Calculated properties

1. a free-standing (001) film of 6 cation layers cut from tetragonal (P42/nmc) HfO2, indexed on a 3.6 × 3.6 × 5.2 Å cell, with 1 HF taken up on each face per 25 Å² cell: r²SCAN+rVV10 (remark: not checked against measurements; the film left that phase as it relaxed, and what it became depends on the search; sensitive to the arrangement of H) mean bond length of F bound to 2 cations (at the face with the higher vacuum level) 2.11 Å, mean Bader charge of F bound to 2 cations (at the face with the higher vacuum level) -0.75 e, mean bond length of O bound to 2 cations (at the face with the higher vacuum level) 1.98 Å, mean Bader charge of O bound to 2 cations (at the face with the higher vacuum level) -1.22 e, mean bond length of O bound to 3 cations (at the face with the higher vacuum level) 2.08 Å, mean Bader charge of O bound to 3 cations (at the face with the higher vacuum level) -1.31 e
2. unsupported (001) nanosheet comprising 6 cationic layers of orthorhombic Pca21-Hf$_{0.5}$Zr$_{0.5}$O$_{2}$, polar axis c, Hf and Zr in alternate planes, with 2 × (F⁻ added on the positive face and O replaced by F on the negative face) per 26 Å² cell, faces named by its polarization as cut: r²SCAN+rVV10 (remark: not checked against measurements; the film left that phase as it relaxed, and what it became depends on the search) mean bond length of F bound to 2 cations (at the polarization's negative face) 2.14 Å, mean Bader charge of F bound to 2 cations (at the polarization's negative face) -0.75 e, mean bond length of O bound to 2 cations (at the polarization's negative face) 1.96 Å, mean Bader charge of O bound to 2 cations (at the polarization's negative face) -1.23 e, mean bond length of O bound to 3 cations (at the polarization's negative face) 2.10 Å, mean Bader charge of O bound to 3 cations (at the polarization's negative face) -1.31 e
3. freestanding (110)-oriented tetragonal ZrO$_{2}$ (P42/nmc) thin film with a thickness of 6 cation layers, indices based on a 3.6 × 3.6 × 5.2 Å unit cell, F substituted for 2 O per 26 Å² on each face, 2 F per O removed: r²SCAN+rVV10 (remark: not checked against measurements; it may have no barrier to the lower form; only metastable) mean bond length of F bound to 2 cations (at the face with the higher vacuum level) 2.12 Å, mean Bader charge of F bound to 2 cations (at the face with the higher vacuum level) -0.75 e, mean bond length of O bound to 3 cations (at the face with the higher vacuum level) 2.12 Å, mean Bader charge of O bound to 3 cations (at the face with the higher vacuum level) -1.33 e